Simulation summary

Q: What does CCSD(T)//ωB97X-D3(BJ) give for the dissociative attachment of a free electron to IrO₂F₂ (gas phase, products IrOF₂⁻ and O) (remark: not checked against measurements; a large triples correction)?
A: The thermochemical threshold at 0 K is 0.24 eV.

Q: What does ωB97M-V//ωB97X-D3(BJ) give for the gas-phase dissociative ionization e⁻ + MeOCH2CH2OMe → CH3OCH2CH2O⁺ (as loosely held pieces) + CH3 + 2 e⁻ (parent molecule: 1,2-dimethoxyethane)?
A: The thermochemical threshold at 0 K is 9.15 eV.

Q: What does ωB97M-V//ωB97X-D3(BJ) give for the polar dissociation of an isolated BH(PH₃) molecule to BH⁻ and PH₃⁺ by electron impact (remark: not checked against measurements)?
A: The thermochemical threshold at 0 K is 10.43 eV.

Q: What does PBE0-D3(BJ)//ωB97X-D3(BJ) give for the gas-phase dissociative ionization e⁻ + (SiMe2OMe)2O → CH3Si(O)(CH3)OCH3 + SiMe2(OMe)⁺ + 2 e⁻ (parent molecule: 1,3-dimethoxytetramethyldisiloxane) (remark: not checked against measurements)?
A: The thermochemical threshold at 0 K is 11.81 eV.